compound, symmetry, system, functional, remark, magnetic moment [μB/atom]
Mo2Ni3Pt3, R-3m, 1 + 1 superlattice, r²SCAN, doubtful, 0.50
Ti₂FeCoNi₂GaAl, Pmm2, "m/n superlattice, m = 1, n = 1", r²SCAN, -, 0.37